Computed values

We ran r2SCAN on MgWO3(111) surface (space group P-1) and found that its valence band maximum below the vacuum level is 2.2 eV.
When WB2P4 (space group P63mc) is calculated with r2SCAN, the heat of formation is -0.4 eV per atom.
We ran HSE06, with the vacuum from r²SCAN+rVV10 on the (0001) facet of MgGa2S4 (magnesium thiogallate) (space group P-3m1) and found that its E_vac − E_VBM (HSE06) is 6.20 eV and its HSE06 electron affinity of the most stable surface is 3.78 eV.
We ran HSE06 on RhAsO4 (space group I41md) and found that its theoretical band gap Eg is 1.5 eV.